Task: estimate the r2SCAN+rVV10 result for the tetragonal (P42/nmc) phase of HfO2 doped with Al on 6.25% of cation sites, with 1.56% of the O sites vacant for charge compensation (epitaxial constraint: polar phase (001), biaxial strain 0%, orientation of lowest energy for this phase, 1 SQS, Hf30Al2O63) (remark: this method missed its lab check; the tetragonal cell is distorted, and is tetragonal only on average).
Answer: orientationally averaged static dielectric constant, clamped cell 27.8, clamped out-of-plane static dielectric constant with the c axis lying in the film plane 32.5, smallest principal value of ε_r^S (static) 20.0, second-largest principal static permittivity at constant strain 30.3 and highest principal static relative permittivity at constant strain 33.1

Q: What does DFT-LDA give for the tetragonal (P42/nmc) phase of HfO2 doped with La on 6.25% of cation sites, with 1.56% of the O sites vacant for charge compensation (epitaxial constraint: polar phase (001), biaxial strain -2%, orientation of lowest energy for this phase, 1 SQS, Hf30La2O63) (remark: the same calculation in r2SCAN+rVV10 missed its lab check; the tetragonal cell is distorted, and is tetragonal only on average)?
A: The orientationally averaged static dielectric constant, clamped cell is 30.7, the mechanically clamped static dielectric constant in the film's thickness direction, with the fourfold axis in that direction is 23.6, the smallest principal value of ε_r^S (static) is 23.5, the second-largest principal static permittivity at constant strain is 27.5 and the highest principal static relative permittivity at constant strain is 40.9.

Task: estimate the HSE result for vacancy-compensated La-doped Hf0.75Zr0.25O2 (monoclinic, P21/c) with 6.25% La on cation sites and 1.56% vacancies on O sites (fully relaxed Hf23Zr7La2O63 supercell, one special quasi-random structure).
Answer: orientationally averaged static dielectric constant, clamped cell 18.4, smallest principal value of ε_r^S (static) 15.7, second-largest principal static permittivity at constant strain 19.1 and highest principal static relative permittivity at constant strain 20.4

Q: What does r²SCAN give for m-ZrO2 (space group P21/c) with substitutional Y at 6.25% and Gd at 6.25% of cation sites plus charge-compensating vacancies at 3.12% of O sites (fully relaxed Zr28Y2Gd2O62 supercell, one special quasi-random structure)?
A: The orientationally averaged static dielectric constant, clamped cell is 19.9, the smallest principal value of ε_r^S (static) is 17.2, the second-largest principal static permittivity at constant strain is 20.5 and the highest principal static relative permittivity at constant strain is 22.1.

Task: estimate the r2SCAN+rVV10 result for the tetragonal (P42/nmc) phase of ZrO2 doped with Mg on 3.12% of cation sites, with 1.56% of the O sites vacant for charge compensation (epitaxial constraint: polar phase (111), biaxial strain -2%, orientation of lowest energy for this phase, 1 SQS, Zr31MgO63) (remark: this method missed its lab check).
Answer: orientationally averaged static dielectric constant, clamped cell 47.4, static ε^S_33 in the film frame, fourfold axis at ~55° to the film normal 66.4, smallest principal value of ε_r^S (static) 19.0, second-largest principal static permittivity at constant strain 38.1 and highest principal static relative permittivity at constant strain 85.0

Q: What does GGA-PBEsol give for tetragonal Hf0.5Zr0.5O2 in P42/nmc with Al at 6.25% and Ge at 3.12% of the cation sites and O vacancies at 1.56% of the O sites for charge neutrality (fully relaxed Zr15Hf14Al2GeO63 supercell, one special quasi-random structure) (remark: the same calculation in r2SCAN+rVV10 missed its lab check; the tetragonal cell is distorted, and is tetragonal only on average)?
A: The orientationally averaged static dielectric constant, clamped cell is 29.7, the smallest principal value of ε_r^S (static) is 20.8, the second-largest principal static permittivity at constant strain is 32.8 and the highest principal static relative permittivity at constant strain is 35.4.

Task: estimate the GGA-PBEsol result for vacancy-compensated Ba-doped Hf0.5Zr0.5O2 (monoclinic, P21/c) with 3.12% Ba on cation sites and 1.56% vacancies on O sites (epitaxial constraint: polar phase (001), biaxial strain +1%, orientation of lowest energy for this phase, 1 SQS, Zr16Hf15BaO63) (remark: not checked against measurements).
Answer: orientationally averaged static dielectric constant, clamped cell 20.6, strain-clamped static relative permittivity normal to the film, longest cell axis out of plane and unique twofold axis in plane 17.2, mean optical dielectric constant 5.14, smallest principal value of ε_r^S (static) 16.9, second-largest principal static permittivity at constant strain 22.4 and highest principal static relative permittivity at constant strain 22.7

Task: estimate the DFT-LDA result for tetragonal (P42/nmc) ZrO2 with Ti on 6.25% of the cation sites (clamped to the polar phase's (111) plane at 0% biaxial strain, in its own lowest orientation, one quasi-random Zr30Ti2O64 cell) (remark: the same calculation in r2SCAN+rVV10 missed its lab check).
Answer: orientationally averaged static dielectric constant, clamped cell 43.6, static ε^S_33 in the film frame, fourfold axis at ~55° to the film normal 37.5, smallest principal value of ε_r^S (static) 20.8, second-largest principal static permittivity at constant strain 44.2 and highest principal static relative permittivity at constant strain 65.6

Q: What does HSE give for the tetragonal (P42/nmc) phase of HfO2 doped with Be on 3.12% of cation sites, with 1.56% of the O sites vacant for charge compensation (fully relaxed Hf31BeO63 supercell, one special quasi-random structure) (remark: the same calculation in r2SCAN+rVV10 missed its lab check; the tetragonal cell is distorted, and is tetragonal only on average; the cell is held, and may deform if free)?
A: The orientationally averaged static dielectric constant, clamped cell is 34.0, the smallest principal value of ε_r^S (static) is 19.3, the second-largest principal static permittivity at constant strain is 37.4 and the highest principal static relative permittivity at constant strain is 45.2.

Q: What does GGA-PBEsol give for tetragonal (P42/nmc) HfO2 with Si on 6.25% of the cation sites (clamped to the polar phase's (111) plane at +1% biaxial strain, in its own lowest orientation, one quasi-random Hf30Si2O64 cell) (remark: the same calculation in r2SCAN+rVV10 missed its lab check; the tetragonal cell is distorted, and is tetragonal only on average)?
A: The orientationally averaged static dielectric constant, clamped cell is 36.1, the static ε^S_33 in the film frame, fourfold axis at ~55° to the film normal is 50.2, the smallest principal value of ε_r^S (static) is 21.8, the second-largest principal static permittivity at constant strain is 32.2 and the highest principal static relative permittivity at constant strain is 54.1.

Task: estimate the GGA-PBEsol result for (Y, V)-codoped t-ZrO2 (P42/nmc) with dopants on 3.12% and 3.12% of cation sites, respectively (fully relaxed Zr30YVO64 supercell, one special quasi-random structure) (remark: the same calculation in r2SCAN+rVV10 missed its lab check).
Answer: orientationally averaged static dielectric constant, clamped cell 43.7, smallest principal value of ε_r^S (static) 22.4, second-largest principal static permittivity at constant strain 52.7 and highest principal static relative permittivity at constant strain 55.9

Task: estimate the GGA-PBEsol result for ZrO2:(Sc,F) in the polar Pca2₁ phase, 3.12% cation-site Sc and 1.56% anion-site F (fully relaxed Zr31ScO63F supercell, one special quasi-random structure).
Answer: orientationally averaged static dielectric constant, clamped cell 25.9, clamped static relative permittivity along a (long axis) 22.4, b-axis static k value at fixed strain 28.2 and κ along the polar axis c (static, fixed strain) 27.2

Q: What does DFT-LDA give for polar orthorhombic (Pca21) ZrO2 with La on 6.25% of the cation sites and W on 3.12% of the cation sites (stress-free, one quasi-random Zr29La2WO64 cell)?
A: The orientationally averaged static dielectric constant, clamped cell is 26.6, the clamped static relative permittivity along a (long axis) is 22.6, the b-axis static k value at fixed strain is 29.2 and the κ along the polar axis c (static, fixed strain) is 28.0.

Q: What does r2SCAN+rVV10 give for (La, Nb)-codoped t-ZrO2 (P42/nmc) with dopants on 6.25% and 6.25% of cation sites, respectively (fully relaxed Zr28La2Nb2O64 supercell, one special quasi-random structure) (remark: this method missed its lab check)?
A: The orientationally averaged static dielectric constant, clamped cell is 44.9, the smallest principal value of ε_r^S (static) is 21.6, the second-largest principal static permittivity at constant strain is 53.4 and the highest principal static relative permittivity at constant strain is 59.9.

Q: What does GGA-PBEsol give for the tetragonal (P42/nmc) phase of ZrO2 doped with Mg on 6.25% of cation sites, with 3.12% of the O sites vacant for charge compensation (epitaxial constraint: polar phase (001), biaxial strain -2%, orientation of lowest energy for this phase, 1 SQS, Zr30Mg2O62) (remark: the same calculation in r2SCAN+rVV10 missed its lab check)?
A: The orientationally averaged static dielectric constant, clamped cell is 43.2, the mechanically clamped static dielectric constant in the film's thickness direction, with the fourfold axis in that direction is 21.9, the smallest principal value of ε_r^S (static) is 21.8, the second-largest principal static permittivity at constant strain is 46.5 and the highest principal static relative permittivity at constant strain is 61.2.

Q: What does GGA-PBEsol give for vacancy-compensated Mg-doped Hf0.5Zr0.5O2 (monoclinic, P21/c) with 3.12% Mg on cation sites and 1.56% vacancies on O sites (epitaxial constraint: polar phase (111), biaxial strain +1%, orientation of lowest energy for this phase, 1 SQS, Zr16Hf15MgO63) (remark: not checked against measurements)?
A: The orientationally averaged static dielectric constant, clamped cell is 20.3, the static ε^S_33 in the film frame, long axis at ~55° and twofold axis at ~55° to the film normal, normal within the obtuse monoclinic angle is 21.7, the mean optical dielectric constant is 5.25, the smallest principal value of ε_r^S (static) is 17.6, the second-largest principal static permittivity at constant strain is 21.0 and the highest principal static relative permittivity at constant strain is 22.3.

Task: estimate the r2SCAN+rVV10 result for Hf0.5Zr0.5O2 (Pca2₁) doped with Ce at 3.12% of the cation sublattice (fully relaxed Zr16Hf15CeO64 supercell, one special quasi-random structure).
Answer: orientationally averaged static dielectric constant, clamped cell 23.6, clamped static relative permittivity along a (long axis) 20.6, b-axis static k value at fixed strain 25.4 and κ along the polar axis c (static, fixed strain) 24.8

Task: estimate the r2SCAN+rVV10 with PBEsol's Born charges and ε∞ result for perovskite CaTiO3 with 3 Hf for Ti in 8 formula units (one quasi-random cell, stress-free, space group P1, pseudocubic axes a ≤ b ≤ c, single domain at 0 K and fixed strain) (remark: this method missed its lab check; the cell is polar, so this may be a frozen ferroelectric's response; r2SCAN+rVV10 overestimates undoped CaTiO3's permittivity).
Answer: average static dielectric constant 71.0, a-axis static dielectric constant 76.5, static relative permittivity along the b axis 43.7 and static dielectric constant along c 92.8

Task: estimate the r2SCAN+rVV10 result for tetragonal (P42/nmc) Hf0.5Zr0.5O2 with La on 6.25% of the cation sites and compensating vacancies on 1.56% of the O sites (clamped to the polar phase's (001) plane at -2% biaxial strain, in its own lowest orientation, one quasi-random Hf15Zr15La2O63 cell) (remark: this method missed its lab check).
Answer: orientationally averaged static dielectric constant, clamped cell 46.9, clamped out-of-plane static dielectric constant with the c axis lying in the film plane 54.8, smallest principal value of ε_r^S (static) 21.1, second-largest principal static permittivity at constant strain 52.3 and highest principal static relative permittivity at constant strain 67.4

Q: What does DFT-LDA give for a rutile TiO2/ZrO2 (001) superlattice (2 and 1 cation planes in turn, stress-free, space group Cmcm, the ideal rutile cell's axes a ≤ b, single domain at 0 K and fixed strain) (remark: the same calculation in r2SCAN+rVV10 missed its lab check; the rutile cell can't hold a distortion that may lower it; undoped rutile TiO2 comes out much too soft)?
A: The average static dielectric constant is 184, the static dielectric constant along the stacking direction is 101, the a-axis static dielectric constant is 225, the static relative permittivity along the b axis is 225 and the static dielectric constant along c is 101.

Task: estimate the r²SCAN result for vacancy-compensated Ga-doped Hf0.5Zr0.5O2 (monoclinic, P21/c) with 18.8% Ga on cation sites and 4.69% vacancies on O sites (fully relaxed Hf13Zr13Ga6O61 supercell, one special quasi-random structure) (remark: the cell is held, and may deform if free).
Answer: orientationally averaged static dielectric constant, clamped cell 17.9, smallest principal value of ε_r^S (static) 16.2, second-largest principal static permittivity at constant strain 18.3 and highest principal static relative permittivity at constant strain 19.2

Task: estimate the r²SCAN result for m-phase Hf0.5Zr0.5O2 with P21/c symmetry (epitaxial constraint: polar phase (011), biaxial strain -1%, orientation of lowest energy for this phase, 1 SQS, Hf16Zr16O64) (remark: not checked against measurements).
Answer: orientationally averaged static dielectric constant, clamped cell 22.8, static permittivity normal to the film (at fixed strain, with its long axis at about 45° to the film's normal, its twofold axis in the film's plane and the normal within its acute angle) 19.3, mean optical dielectric constant 4.70, smallest principal value of ε_r^S (static) 16.6, second-largest principal static permittivity at constant strain 23.9 and highest principal static relative permittivity at constant strain 27.8

Task: estimate the DFT-LDA result for polar orthorhombic (Pca21) Hf0.5Zr0.5O2 with Sc on 12.5% of the cation sites and compensating vacancies on 3.12% of the O sites ((001) film, 0% biaxial strain, one Hf14Zr14Sc4O62 SQS) (remark: not checked against measurements; the polar phase is strongly distorted).
Answer: orientationally averaged static dielectric constant, clamped cell 28.5, out-of-plane static relative permittivity of the film, strain-clamped 36.7, mean optical dielectric constant 5.24, clamped static relative permittivity along a (long axis) 21.7, b-axis static k value at fixed strain 27.2 and κ along the polar axis c (static, fixed strain) 36.7

Task: estimate the HSE result for polar orthorhombic (Pca21) HfO2 with In on 18.8% of the cation sites and compensating vacancies on 4.69% of the O sites (fully relaxed Hf26In6O61 supercell, one special quasi-random structure) (remark: the polar phase is strongly distorted).
Answer: orientationally averaged static dielectric constant, clamped cell 23.0, clamped static relative permittivity along a (long axis) 20.1, b-axis static k value at fixed strain 22.9 and κ along the polar axis c (static, fixed strain) 26.1